Simulation summary

When HfBaAs₂O₈ in C2/m, No. 12 is calculated with LAK (remark: doubtful), the directionally averaged hole effective mass (harmonic mean) is 3.703 m_0.
When ZrHf₂Ca₂O₈ in C2/m, No. 12 is calculated with GGA-PBEsol (remark: doubtful), the directionally averaged hole effective mass (harmonic mean) is 2.117 m_0.
We ran DFT-LDA on InRb₂AsBr₆ in R-3, No. 148 and found that its directionally averaged hole effective mass (harmonic mean) is 0.095 m_0.
When Bi₂Si₃O₉ in P6₃/m, No. 176 (ε_biax = +1.5% in the (10-10) plane) is calculated with GGA-PBEsol, the directionally averaged hole effective mass (harmonic mean) is 2.255 m_0, the E_strained − E_unstrained is 1.916 meV atom⁻¹ and the average in-plane stress (tensile positive) is 1.761 GPa.
When CdLaPO in R-3m, No. 166 is calculated with TASK, the directionally averaged hole effective mass (harmonic mean) is 0.475 m_0.
When elemental sulfur (S) in C2/c, No. 15 (P = 8 GPa) is calculated with rev-vdW-DF2 (remark: doubtful), the directionally averaged hole effective mass (harmonic mean) is 0.901 m_0.
We ran r²SCAN+D3(BJ) on O1-nickel(IV) oxide in P-3m1, No. 164 (uniaxially strained by -3% along [0001]) (remark: doubtful: two programs disagree under rVV10) and found that its directionally averaged hole effective mass (harmonic mean) is 3.398 m_0.
We ran MS-PBEl on Sn₂SrBa₂O₇ in I4/mmm, No. 139 (P = 15 GPa) (remark: doubtful) and found that its directionally averaged hole effective mass (harmonic mean) is 2.140 m_0.
We ran HSE on CrRbS₂O₈ in P-3, No. 147 (remark: doubtful) and found that its directionally averaged hole effective mass (harmonic mean) is 6.183 m_0.
When GeSi₅ in P-3m1, No. 164 (uniaxially strained by +2% along [0001]) is calculated with r²SCAN, the directionally averaged hole effective mass (harmonic mean) is 0.201 m_0, the E_strained − E_unstrained is 4.705 meV atom⁻¹ and the tension-positive uniaxial stress is 3.691 GPa.
When C₇H₈N₄Te in P2₁, No. 4 (P = 3 GPa) is calculated with DFT-LDA, the directionally averaged hole effective mass (harmonic mean) is 1.794 m_0.
When ordered Cd₀.₁₂₅Mg₀.₈₇₅S₀.₆₂₅Se₀.₃₇₅ in P3m1, No. 156 is calculated with GGA-PBEsol, the directionally averaged hole effective mass (harmonic mean) is 0.721 m_0.
We ran r²SCAN on AlYO₂S in P4mm, No. 99 (remark: doubtful) and found that its directionally averaged hole effective mass (harmonic mean) is 0.819 m_0.
We ran r²SCAN+rVV10 on Ca4Zr3O10 in I4/mmm (at 2 GPa) and found that its directionally averaged hole effective mass (harmonic mean) is 1.368 m_0.
When Sn₂PbSrO₆ in I-42m, No. 121 is calculated with r²SCAN, the directionally averaged hole effective mass (harmonic mean) is 1.429 m_0 and the median photon energy of the optical transitions is 7.755 eV.
When corundum-type Ta₂Mg₄O₉ (ε_biax = +2% in the (11-20) plane) is calculated with GGA-PBEsol, the directionally averaged hole effective mass (harmonic mean) is 1.192 m_0, the E_strained − E_unstrained is 7.094 meV atom⁻¹ and the average in-plane stress (tensile positive) is 5.425 GPa.
When InBiSe2 in R3m (+1.5% uniaxial strain along [1-100]) is calculated with rVV10 (remark: doubtful: the gap is so narrow that the bands may be inverted), the directionally averaged hole effective mass (harmonic mean) is 0.121 m_0.
We ran GGA-PBEsol on ilmenite-type LiNbO3 in R-3 (+0.75% uniaxial strain along [1-100]) (remark: doubtful) and found that its directionally averaged hole effective mass (harmonic mean) is 1.713 m_0.
When Mo₂ZrS₈ in P-3m1, No. 164 is calculated with DFT-LDA, the directionally averaged hole effective mass (harmonic mean) is 0.671 m_0.
We ran GGA-PBEsol on Al₂CuAgS₄ in I-42m, No. 121 (P = 20 GPa) and found that its directionally averaged hole effective mass (harmonic mean) is 0.528 m_0.
When C₁₄H₁₈Br₂At₂N₂ in P-1, No. 2 (uniaxially strained by -0.75% along [100]) is calculated with r²SCAN, the directionally averaged hole effective mass (harmonic mean) is 4.420 m_0.
When Hf₃Ba₄O₁₀ in I4/mmm, No. 139 is calculated with mTASK (remark: doubtful), the directionally averaged hole effective mass (harmonic mean) is 1.539 m_0.
When AsF3 in P63/mmc is calculated with rSCAN, the directionally averaged hole effective mass (harmonic mean) is 1.386 m_0.
When C₅H₅NO₃S in P2₁/c, No. 14 (P = 6 GPa) is calculated with r²SCAN+D3(BJ) (remark: doubtful), the directionally averaged hole effective mass (harmonic mean) is 4.350 m_0.
When C₂₁H₁₂OSe₂ in P2/c, No. 13 is calculated with HSE06+D3(BJ), the directionally averaged hole effective mass (harmonic mean) is 1.663 m_0.
When Bi₂Li₄Ba in R-3m, No. 166 is calculated with r²SCAN+rVV10, the directionally averaged hole effective mass (harmonic mean) is 0.244 m_0.
We ran DFT-LDA on Zn₅CdSe₄Te₂ in P31m, No. 157 (ε_biax = +1.6% in the (0001) plane) and found that its directionally averaged hole effective mass (harmonic mean) is 0.191 m_0.
We ran GGA-PBEsol on La₂Ba₂O₅ in P4/mmm, No. 123 (remark: doubtful) and found that its directionally averaged hole effective mass (harmonic mean) is 1.040 m_0.
We ran SCAN on Y₂Ba₂O₅ in C2/m, No. 12 and found that its directionally averaged hole effective mass (harmonic mean) is 1.381 m_0.
When InAlP2 in P3m1 is calculated with AK13, the directionally averaged hole effective mass (harmonic mean) is 0.450 m_0.
When Ga₂BaB₂O₇ in R32, No. 155 is calculated with LAK (remark: doubtful), the directionally averaged hole effective mass (harmonic mean) is 7.434 m_0.
We ran GGA-PBEsol on Pb₂CaTe₃ in Immm, No. 71 (uniaxially strained by +1% along [010]) and found that its directionally averaged hole effective mass (harmonic mean) is 0.149 m_0, its E_strained − E_unstrained is 1.050 meV atom⁻¹ and its tension-positive uniaxial stress is 1.080 GPa.